* CrTe2, 2D form, uniaxial strain ε_xx = -0.8%, x ∥ shortest lattice vector: PET-OMat-S (machine-learned potential) energy difference ΔE with respect to the unstrained lattice 0.217 meV/atom, uniaxial stress (tension positive) -0.192 N/m
* Nb3WO8 (P2/m): DFT (r2SCAN) electronic density of states near the Fermi level (within about 0.4 eV) 0.414 states/eV per atom